| Formula | System | Functional | Remark | BE(N 1s) relative to E_vac of the surface prior to adsorption (single-line experimental calibration) [eV] | N 1s relative binding energy (substrate line set to zero) [eV] |
|---|---|---|---|---|---|
| (0001)-oriented β-Si3N4 with surface concentrations of 6.0 × 10¹⁴ NH2/cm² and 6.0 × 10¹⁴ NH/cm² | N atom (in C8H21N3Ta; bonded to C and Ta) of the adsorbed product of the step N-Ta(NtBu)(NEt2)2* + NH3 → N-Ta(NtBu)(NH2)(NEt2)* + HNEt2 (earlier: Ta(NtBu)(NEt2)3 binds at N-H and loses NEt2 as HNEt2), coverage 0.67 per nm² | PBEsol ΔSCF on r²SCAN+rVV10 geometries | its lab check passed, but had no case like this; the product may have lower forms | 401.08 | 0.53 |